Simulation summary

| compound | space group | theory | result |
|---|---|---|---|
| Sr₃Ga₂O₆ | Pbcn | r2SCAN meta-GGA | rigidity modulus 23 GPa; Young modulus 63 GPa |
| TmCo₂Ga₃(311) slab | Cmcm | r2SCAN meta-GGA | specific surface energy 1.54 J/m² |